First-principles data

Crystal, Symmetry, Case, Method, Result
thorium nitride chloride, P4/nmm, -, r²SCAN, elastic modulus C44 30.76 GPa; ν_H 0.284; longitudinal sound velocity v_l (polycrystalline) 4.319 km/s; v_t (polycrystal) 2.371 km/s; θ_D from elastic constants 292.1 K
CsCl-type TaMo, -, 1 + 1 superlattice, SCAN, V/N 16.4 Å3/atom